Calculated properties

CuRhScZr (space group F4̄3m); r2SCAN; Fermi-level density of states 0.70 per eV per atom
BaCuSi₃Sr (space group Fmmm); r2SCAN; Fermi-level density of states 0.15 per eV per atom